rutile GeO2, As–H complex (As_Ge–H_i), charge +1, spin 1/2, about C1 symmetry, nucleus: Ge with 6 O at 1.85 to 1.91 Å, 3.41 Å from the atom with the most spin by PBEsol on HSE06 geometries (remark: this charge is never the stable one; the isotropic part lacks core polarization) → ⁷³Ge isotropic HF parameter a -23.0 MHz, b(⁷³Ge) (hyperfine tensor with A∥ = a + 2b) -0.33 MHz
hydroxylated α-cristobalite SiO2(101) (single silanols, 4.9 OH/nm²), band of the O-H stretch of OH bonded to Si (one mode per cell) at the reacting site after the step Ge-O-H* + HfCl4 → Ge-O-HfCl3* + HCl (earlier: GeCl4 binds at O-H and loses Cl as HCl, then H2O replaces the grafted group's Cl with OH, releasing HCl (three times)), 1.6 nm² surface cell by rev-vdW-DF2 (remark: not checked against measurements; the product may have lower forms) → integrated IR absorption intensity per cell, polarised along the surface normal 4.8 km/mol
pristine Ni(111), ordered monolayer of the phosphonic acid C12H27O3P (R-PO(OH)2 → RPO3* + H2, R = dodecyl) by BEEF-vdW on rev-vdW-DF2 geometries (remark: this kind of calculation missed its lab check) → energetically most favorable coverage on a per-molecule basis (out of 3.21, 3.85 and 4.81) 3.21 molecules/nm²
amorphous gallium zinc oxide with an atomic Ga:Zn ratio of 1:1, Zn atom (with a share of the trapped electrons; neighbours O at 1.85 and 2.36 Å; nearest metal Ga at 2.39 Å; 1.89 Å from the defect) at an O vacancy (charge 0; the missing O was bonded to 2 Ga and 1 Zn; nearest metals Ga at 1.7 Å, Zn at 1.9 Å, Ga at 2.9 Å, Ga at 3.0 Å and Ga at 3.6 Å) by LAK on r2SCAN geometries (remark: such values missed their lab check; a learned potential made the glass; includes a lasting rearrangement of the glass) → ⁶⁷Zn quadrupolar coupling constant C_Q -53.3 MHz, electric field gradient asymmetry parameter 0.36